DFT results

Task: estimate the GGA-PBEsol result for TiTa2Si2C5 (space group P3m1).
Answer: mean atomic volume 12.2 A^3/atom

Q: What does PET-MAD-S 1.6 (machine-learned potential) give for SrCaCl4 (space group P4/nmm) (2 + 2 superlattice)?
A: The G_Hill is 13.15 GPa, the isotropic Young's modulus in the Voigt–Reuss–Hill (VRH) scheme is 35.73 GPa, the Voigt-Reuss-Hill Poisson ratio ν_VRH is 0.359, the longitudinal acoustic velocity (polycrystalline average) is 4.624 km s⁻¹, the aggregate shear-wave velocity VS is 2.171 km s⁻¹ and the Debye temperature (elastic) is 243.3 K.

Q: What does r²SCAN give for ordered LaTe0.5S0.5 (space group R3m, #160)?
A: The mean atomic volume is 29.9 A^3/atom.

Task: estimate the r²SCAN result for InAuZr (space group F-43m, #216) (under biaxial strain of -2.25% in the (111) plane).
Answer: E_strain 16.82 meV per atom and avg. in-plane stress (+ = tension) -5.454 GPa